[PBEsol] chalcopyrite MgSiAs2, substitutional Ag on the Si site, 1 in 16 (remark: doubtful): substitution energy E_sub = 2.68 eV
[r2SCAN+SOC] tetragonal Ga4AlAs5 (#119), substitutional Te on the As site (site 1 of 3), 1 in 15 (remark: doubtful: it includes the strain energy of another functional's geometry): substitution energy E_sub = 1.48 eV